Calculated properties

With LAK on r²SCAN geometries, we obtain for a hydroxyl's H at an O vacancy holding two H (charge +2) in amorphous gallium-zinc oxide (5:1 Ga:Zn) (remark: such values missed their lab check, which had only other elements; a learned potential made the glass) a size of the quadrupole coupling C_Q of ²H (mean over 8 sites) of 0.209 MHz, a size of the quadrupole coupling C_Q of ²H (lowest of 8 sites) of 0.070 MHz, a size of the quadrupole coupling C_Q of ²H (highest of 8 sites) of 0.275 MHz and a scatter (1σ) of the size of the quadrupole coupling C_Q of ²H (over 8 sites) of 0.069 MHz.

Calculations on an H on metal at an O vacancy holding two H (charge +2) in amorphous In-Zn oxide (In:Zn = 1:5) with DFT-r2SCAN (remark: such values missed their lab check, which had only other elements; a learned potential made the glass; some sites include a lasting rearrangement of the glass) yield a size of the quadrupole coupling C_Q of ²H (mean over 6 sites) of 0.047 MHz, a size of the quadrupole coupling C_Q of ²H (lowest of 6 sites) of 0.031 MHz, a size of the quadrupole coupling C_Q of ²H (highest of 6 sites) of 0.056 MHz and a scatter (1σ) of the size of the quadrupole coupling C_Q of ²H (over 6 sites) of 0.009 MHz.

With LAK on r²SCAN geometries, we obtain for a hydroxyl's H at interstitial H (charge -1; with two electrons trapped on metals) in amorphous gallium-zinc oxide (1:5 Ga:Zn) (remark: such values missed their lab check, which had only other elements; a learned potential made the glass; some sites may ionize in a larger cell; most sites include a lasting rearrangement of the glass; most sites are probably less stable than at charge +1) a size of the quadrupole coupling C_Q of ²H (mean over 30 sites) of 0.242 MHz, a size of the quadrupole coupling C_Q of ²H (lowest of 30 sites) of 0.152 MHz, a size of the quadrupole coupling C_Q of ²H (highest of 30 sites) of 0.309 MHz, a scatter (1σ) of the size of the quadrupole coupling C_Q of ²H (over 30 sites) of 0.044 MHz, a size of the quadrupole coupling C_Q of ²H (mean over the 5 sites where its O is bonded to 1 Ga and 1 Zn) of 0.240 MHz and a size of the quadrupole coupling C_Q of ²H (mean over the 3 sites where its O is bonded to 1 Ga and 2 Zn) of 0.228 MHz.

With DFT-r2SCAN, we obtain for an H on metal at an O vacancy holding one H (charge +1) in amorphous indium-zinc oxide (5:1 In:Zn) (remark: such values missed their lab check, which had only other elements; a learned potential made the glass; some sites include a lasting rearrangement of the glass) a size of the quadrupole coupling C_Q of ²H (mean over 21 sites) of 0.046 MHz, a size of the quadrupole coupling C_Q of ²H (lowest of 21 sites) of 0.014 MHz, a size of the quadrupole coupling C_Q of ²H (highest of 21 sites) of 0.078 MHz, a scatter (1σ) of the size of the quadrupole coupling C_Q of ²H (over 21 sites) of 0.014 MHz, a size of the quadrupole coupling C_Q of ²H (mean over the 10 sites where it's bonded to 2 In) of 0.048 MHz and a size of the quadrupole coupling C_Q of ²H (mean over the 4 sites where it's bonded to 3 In) of 0.043 MHz.

With HSE06 on r²SCAN geometries, we obtain for an H on metal at interstitial H (charge -1) in amorphous Ga-Zn oxide (Ga:Zn = 1:2) (remark: such values missed their lab check, which had only other elements; a learned potential made the glass; some sites include a lasting rearrangement of the glass; most sites probably have a lower form) a size of the quadrupole coupling C_Q of ²H (mean over the 16 sites where it's bonded to 2 Zn) of 0.064 MHz.

With HSE06 on r²SCAN geometries, we obtain for an H on metal at an O vacancy holding two H (charge 0) in Ga2O3 (amorphous) (remark: such values missed their lab check, which had only other elements; a learned potential made the glass) a size of the quadrupole coupling C_Q of ²H (mean over 16 sites) of 0.080 MHz, a size of the quadrupole coupling C_Q of ²H (lowest of 16 sites) of 0.052 MHz, a size of the quadrupole coupling C_Q of ²H (highest of 16 sites) of 0.108 MHz, a scatter (1σ) of the size of the quadrupole coupling C_Q of ²H (over 16 sites) of 0.015 MHz, a size of the quadrupole coupling C_Q of ²H (mean over the 5 sites where it's bonded to 1 Ga) of 0.079 MHz and a size of the quadrupole coupling C_Q of ²H (mean over the 10 sites where it's bonded to 2 Ga) of 0.082 MHz.

Calculations on an H on metal at interstitial H (charge -1) in amorphous mixed oxide of indium, gallium and zinc in the atomic proportions 2:1:2 with DFT-r2SCAN (remark: such values missed their lab check, which had only other elements; a learned potential made the glass; some sites aren't minima in HSE06; some sites include a lasting rearrangement of the glass; most sites probably have a lower form) yield a size of the quadrupole coupling C_Q of ²H (mean over 28 sites) of 0.057 MHz, a size of the quadrupole coupling C_Q of ²H (lowest of 28 sites) of 0.036 MHz, a size of the quadrupole coupling C_Q of ²H (highest of 28 sites) of 0.085 MHz, a scatter (1σ) of the size of the quadrupole coupling C_Q of ²H (over 28 sites) of 0.015 MHz, a size of the quadrupole coupling C_Q of ²H (mean over the 3 sites where it's bonded to 2 Ga) of 0.068 MHz and a size of the quadrupole coupling C_Q of ²H (mean over the 5 sites where it's bonded to 2 In) of 0.046 MHz.

Calculations on a hydroxyl's H at an O vacancy holding two H (charge +2) in amorphous mixed oxide of indium, gallium and zinc in the atomic proportions 1:2:1 with DFT-r2SCAN (remark: such values missed their lab check, which had only other elements; a learned potential made the glass; some sites include a lasting rearrangement of the glass) yield a size of the quadrupole coupling C_Q of ²H (mean over 8 sites) of 0.229 MHz, a size of the quadrupole coupling C_Q of ²H (lowest of 8 sites) of 0.137 MHz, a size of the quadrupole coupling C_Q of ²H (highest of 8 sites) of 0.306 MHz and a scatter (1σ) of the size of the quadrupole coupling C_Q of ²H (over 8 sites) of 0.057 MHz.